First-principles data

When Pt4GaAl3 (No. 123) is calculated with r²SCAN, the density is 13.33 g/cm³, the mean distance to the nearest neighbour is 2.656 Å, the lattice constant a is 4.330 Å, the lattice constant c is 6.188 Å and the mean distance from the Pt site to its 8 nearest neighbours is 2.661 Å. We ran r²SCAN on Mo5Pt (Cmmm) and found that its density is 11.99 g/cm³, its mean distance to the nearest neighbour is 2.696 Å, its lattice constant a is 4.326 Å, its lattice constant b is 13.00 Å, its lattice constant c is 3.324 Å and its mean distance from the Mo site to its first shell of neighbours is 2.887 Å. When Si2GeC (No. 12) is calculated with r²SCAN, the density is 3.810 g/cm³, the mean distance to the nearest neighbour is 1.956 Å, the lattice constant a is 11.80 Å, the lattice constant b is 3.443 Å, the lattice constant c is 6.147 Å and the β of the conventional cell is 100.6 °. When CaCu2P4 (No. 139) is calculated with r²SCAN, the density is 3.861 g/cm³, the mean distance to the nearest neighbour is 2.364 Å, the lattice constant a is 6.834 Å, the lattice constant c is 5.361 Å and the mean distance from the Cu site to its 4 nearest neighbours is 2.282 Å. We ran r²SCAN on Pt6Si3Ge (C2/m) and found that its density is 14.37 g/cm³, its mean distance to the nearest neighbour is 2.490 Å, its lattice constant a is 12.13 Å, its lattice constant b is 3.362 Å, its lattice constant c is 7.518 Å and its β of the conventional cell is 90.76 °. We ran r²SCAN on MoW3N2 (No. 25) and found that its density is 15.52 g/cm³, its mean distance to the nearest neighbour is 2.131 Å, its lattice constant a is 2.877 Å, its lattice constant b is 4.181 Å, its lattice constant c is 6.006 Å and its mean distance from Mo to its 2 nearest neighbours is 2.161 Å. We ran r²SCAN on PbCd2Hg2Se5 (I-4m2) and found that its density is 6.551 g/cm³, its mean distance to the nearest neighbour is 2.697 Å, its lattice constant a is 4.421 Å, its lattice constant c is 31.85 Å and its mean distance from the Pb site to its 4 nearest neighbours is 2.944 Å. We ran r²SCAN on CoNi3Si8 (Pm-3m) (-2.25% uniaxial strain along [110]) and found that its density is 5.028 g/cm³, its mean distance to the nearest neighbour is 2.296 Å, its shortest distance from Si to its first shell of neighbours is 2.286 Å, its longest distance from Si to its first shell of neighbours is 2.324 Å and its mean transverse strain is 0.670 %. When In3As2N (No. 36) is calculated with r²SCAN, the density is 6.049 g/cm³, the mean distance to the nearest neighbour is 2.336 Å, the lattice constant a is 12.20 Å, the lattice constant b is 6.957 Å, the lattice constant c is 6.578 Å and the mean distance from N to its 4 nearest neighbours is 2.190 Å. When Ca2Os2Ge2C (No. 12) is calculated with r²SCAN, the density is 8.069 g/cm³, the mean distance to the nearest neighbour is 2.276 Å, the lattice constant a is 11.07 Å, the lattice constant b is 4.139 Å, the lattice constant c is 7.146 Å and the β of the conventional cell is 129.0 °. When Ca2Y4PtAu5 (I4/mmm) is calculated with r²SCAN, the density is 9.756 g/cm³, the mean distance to the nearest neighbour is 3.062 Å, the lattice constant a is 5.063 Å, the lattice constant c is 21.46 Å, the mean distance from Au to its 13 nearest neighbours is 3.272 Å and the mean distance from Pt to its 13 nearest neighbours is 3.240 Å. When Ba2Ag5BiSe5S (No. 8) is calculated with r²SCAN, the density is 6.646 g/cm³, the mean distance to the nearest neighbour is 2.761 Å, the lattice constant a is 14.21 Å, the lattice constant b is 4.375 Å, the lattice constant c is 11.69 Å and the β of the conventional cell is 94.60 °.